Calculated properties

| formula | space group | system | functional | remark | result |
|---|---|---|---|---|---|
| CoVSrP₂ | I4̄m2 | - | HSE | - | electronic DOS in a window of about ±0.2 eV centered on the Fermi energy 0.223 states/eV per atom; spin polarisation in the vicinity of the Fermi level 15.65 %; maximum site-projected spin moment 1.442 Bohr magnetons |
| Y₂GeAs | Cmcm | - | GGA-PBEsol | - | electronic DOS in a window of about ±0.2 eV centered on the Fermi energy 0.336 states/eV per atom |
| CuRh₅ | C2/m | - | vdW-DF3-opt2 | - | electronic DOS in a window of about ±0.2 eV centered on the Fermi energy 1.602 states/eV per atom |
| IrPTe | - | thin (100)-oriented layer, about 10 Å thick (on the ordered crystal's own axes), with Se for the outermost Te | r²SCAN | - | electronic DOS in a window of about ±0.2 eV centered on the Fermi energy 0.366 states/eV per atom |
| Pt₂MnSc | I4/mmm | (100) slab, 6.1 Å film | r²SCAN | - | electronic DOS in a window of about ±0.2 eV centered on the Fermi energy 0.531 states/eV per atom; spin polarisation in the vicinity of the Fermi level -11.86 %; maximum site-projected spin moment 4.481 Bohr magnetons |
| Sr3BiS4 | I4/mmm | (100) surface, 9.0 Å film | r²SCAN+SOC | - | electronic DOS in a window of about ±0.2 eV centered on the Fermi energy 0.098 states/eV per atom |
| FeCoPt | I4mm | - | HSE12s | - | electronic DOS in a window of about ±0.2 eV centered on the Fermi energy 0.289 states/eV per atom; spin polarisation in the vicinity of the Fermi level -32.26 %; maximum site-projected spin moment 3.566 Bohr magnetons |
| Sn₂Co₂Ca | I4/mmm | (100) slab, 8.3 Å film | vdW-DF-cx+SOC | - | electronic DOS in a window of about ±0.2 eV centered on the Fermi energy 0.959 states/eV per atom; maximum site-projected spin moment 1.390 Bohr magnetons; largest single-atom μ_orb (magnitude) 0.117 Bohr magnetons |
| Bi₃Ca₂ | C2/m | (010) slab, 9.0 Å film | r²SCAN | - | electronic DOS in a window of about ±0.2 eV centered on the Fermi energy 0.466 states/eV per atom |
| Ti3GeC | Cmcm | (110) surface, 6.0 Å film | r²SCAN | - | electronic DOS in a window of about ±0.2 eV centered on the Fermi energy 0.781 states/eV per atom |
| CoRh₂ | - | thin (0001)-oriented layer, about 13 Å thick ({111} on the underlying cubic axes), with Ag for the outermost Rh | HSE | - | electronic DOS in a window of about ±0.2 eV centered on the Fermi energy 0.526 states/eV per atom; spin polarisation in the vicinity of the Fermi level -44.63 %; maximum site-projected spin moment 2.198 Bohr magnetons |
| Au5Zn2 | C2/c | (001) surface, 11.0 Å film | r²SCAN | - | electronic DOS in a window of about ±0.2 eV centered on the Fermi energy 0.278 states/eV per atom |
| InZnLaCa | F4̄3m | (110) slab, 10.7 Å film | GGA-PBEsol | doubtful | electronic DOS in a window of about ±0.2 eV centered on the Fermi energy 0.693 states/eV per atom |
| AlIn₂Sb₃ | Cm | (010) slab, 11.5 Å film | HSE | - | electronic DOS in a window of about ±0.2 eV centered on the Fermi energy 0.359 states/eV per atom |
| CuAg₂Mg | - | thin (100)-oriented layer, about 10 Å thick ({110} on the underlying tetragonal axes) | r²SCAN | - | electronic DOS in a window of about ±0.2 eV centered on the Fermi energy 0.330 states/eV per atom |
| ScGe | Pnma | (001) slab, 8.1 Å film | WC | - | electronic DOS in a window of about ±0.2 eV centered on the Fermi energy 0.936 states/eV per atom |
| Hf2ZrVN4 | R3m | (11-20) surface, 6.3 Å film | GGA-PBEsol | - | electronic DOS in a window of about ±0.2 eV centered on the Fermi energy 0.511 states/eV per atom |
| Hf2ZrIn3 | - | (010) film, about 13 Å thick ({110} on the underlying tetragonal axes), with Sn for the outermost In | rMS-RPBEl | doubtful | electronic DOS in a window of about ±0.2 eV centered on the Fermi energy 0.626 states/eV per atom |
| Mn₅WTa₄ | P4/mmm | (101) slab, 11.8 Å film | GGA-PBEsol | - | electronic DOS in a window of about ±0.2 eV centered on the Fermi energy 0.730 states/eV per atom |
| Cu₃RuY₄ | P4/mmm | (110) slab, 9.6 Å film | LDA | - | electronic DOS in a window of about ±0.2 eV centered on the Fermi energy 0.870 states/eV per atom |
| TiRu5Al4 | P4/mmm | - | r²SCAN | - | electronic DOS in a window of about ±0.2 eV centered on the Fermi energy 0.688 states/eV per atom |
| AgF₃ | Pnma | (001) slab, 8.4 Å film | r²SCAN | - | electronic DOS in a window of about ±0.2 eV centered on the Fermi energy 0.278 states/eV per atom |
| Ta6Mo | R-3 | (10-11) surface, 8.2 Å film | r²SCAN | - | electronic DOS in a window of about ±0.2 eV centered on the Fermi energy 1.073 states/eV per atom |
| Co2SnGe | P21/c | (010) surface, 9.4 Å film | LDA | - | electronic DOS in a window of about ±0.2 eV centered on the Fermi energy 0.749 states/eV per atom |
| Pd2Au3Sn2 | C2/m | (010) surface, 5.2 Å film | v2-sregTM | - | electronic DOS in a window of about ±0.2 eV centered on the Fermi energy 0.449 states/eV per atom |
| Al₂CuRu | Fm3̄m | (110) slab, 8.4 Å film | vdW-DF-C09 | - | electronic DOS in a window of about ±0.2 eV centered on the Fermi energy 0.409 states/eV per atom |
| In₂AuNi₂ | P4/mbm | (100) slab, 6.9 Å film | r²SCAN | - | electronic DOS in a window of about ±0.2 eV centered on the Fermi energy 0.611 states/eV per atom |
| Rh₃Zr₂Hf | Immm | (001) slab, 14.9 Å film | r²SCAN+SOC | - | electronic DOS in a window of about ±0.2 eV centered on the Fermi energy 0.473 states/eV per atom |
| Sr2MgZn | R3m | - | HSE | - | electronic DOS in a window of about ±0.2 eV centered on the Fermi energy 0.852 states/eV per atom; average v_F 5.096 10⁵ m/s |
| Fe3Ni | R-3m | - | GGA-PBEsol | - | electronic DOS in a window of about ±0.2 eV centered on the Fermi energy 0.997 states/eV per atom; average v_F 3.022 10⁵ m/s; spin polarisation in the vicinity of the Fermi level -39.48 %; maximum site-projected spin moment 2.492 Bohr magnetons |
| HfPd4Au4 | I4/mmm | (001) surface, 5.8 Å film | GGA-PBEsol | - | electronic DOS in a window of about ±0.2 eV centered on the Fermi energy 0.576 states/eV per atom |
| AlNiScN | P4/nmm | (101) slab, 9.4 Å film | r²SCAN | - | electronic DOS in a window of about ±0.2 eV centered on the Fermi energy 0.456 states/eV per atom |